RPBE predicts that diffusion of selenium atoms along the Σ9 coincidence-site-lattice symmetric tilt boundary (221)[1-10] in fcc silver (remark: the same calculation in r2SCAN missed its lab check) has a segregation energy from its most stable site in bulk Ag (negative if bound) of -0.28 eV. DFT (LDA) gives wurtzite AlN with 16.7% Sc on the cation sublattice ((0001) film, 0% biaxial strain, one Al40Sc8N48 SQS, lowest-barrier unconstrained switching path found, 48 f.u.) (remark: not checked against measurements) a switching barrier of 77.9 meV per formula unit. PBEsol ΔSCF on r2SCAN+rVV10 geometries predicts that a Cl atom (in Cl2Ti; bonded to Ti) of the adsorbed product of the step TiCl3* → TiCl2* + Cl* (earlier: TiCl4 dissociates at its bond to Cl) on bare Ir(111) surface (at a coverage of 0.98/nm²) (remark: its lab check passed, but had no case like this; the product may have lower forms) has a core-level Cl 2p3/2 binding energy (from the Fermi level, calibrated to one measured line) of 198.05 eV. binary-encounter-Bethe (BEB) theory on Hartree-Fock orbitals with an ωB97M-V threshold gives gaseous SiEt(NMe2)2 (name: bis(dimethylamido)(ethyl)silicon) (remark: not checked against measurements) a total electron-impact ionization cross section at 50 eV of 22.9 Å², a total electron-impact ionization cross section at 70 eV of 24.2 Å², a total electron-impact ionization cross section at 100 eV of 23.5 Å², a total electron-impact ionization cross section at 200 eV of 18.6 Å², a total electron-impact ionization cross section at 500 eV of 10.8 Å² and a total electron-impact ionization cross section at 1000 eV of 6.54 Å².